crystal & system & functional & remark & result \\
\hline
non-crystalline In-Zn oxide of metal composition In:Zn = 2:1 & O atom (bonded to 2 In and 2 Zn; 3.42 Å from the defect) at interstitial H (charge +1; as a hydroxyl; nearest metals Zn at 2.4 Å, In at 2.8 Å, In at 2.8 Å, In at 2.9 Å and In at 3.2 Å) & r2SCAN & such values missed their lab check; a learned potential made the glass & NQCC C_Q for ¹⁷O -2.05 MHz; quadrupolar asymmetry 0.82 \\
non-crystalline In-Ga oxide of metal composition In:Ga = 1:1 & O atom (bonded to 2 In and 2 Ga; 2.69 Å from the defect) at an O vacancy holding one H (charge -1; as H on metal; the missing O was bonded to 1 In and 3 Ga; nearest metals In at 1.5 Å, Ga at 1.7 Å, Ga at 2.1 Å, Ga at 2.7 Å and Ga at 3.0 Å) & HSE06 on r2SCAN geometries & such values missed their lab check; a learned potential made the glass; metals trap two of the electrons, and in HSE06 such forms are almost never as stable as charge +1; includes a lasting rearrangement of the glass & NQCC C_Q for ¹⁷O -3.22 MHz \\